Calculated properties

α-cristobalite SiO2(101) surface with 4.9 single silanol groups per nm², band of the bend of OH bonded to Si (mixed with the Si-O stretch of OH bonded to Si; motion of the slab's own bonds; the higher in wavenumber of 2 such; one mode per cell) at the reacting site before the step O-SiMe3* + [AlMe2(OiPr)]2 → O-Al2Me3(OiPr)2* + SiMe4 (earlier: SiMe3(NMe2) binds at O-H and loses NMe2 as HNMe2), cell area 1.6 nm² by rev-vdW-DF2 (remark: such values missed their lab check in r2SCAN+rVV10) => harmonic wavenumber 951 cm-1